With harmonic transition-state theory on RPBE//rev-vdW-DF2, we obtain for Mo(CH2CHCH2)4(a) → Mo(CH2CHCH2)3(a) + CH2CHCH2(a) on oxygen-precovered molybdenum (110) at 11.4 O nm⁻² (in-plane cell area 1.75 nm²) (remark: the layer has a lower arrangement that the search missed; may be too fast, as any rise to the separated fragments isn't counted) a log₁₀ of the reaction probability per gas-surface collision at 300 °C, without blocking by the layer of -35.1.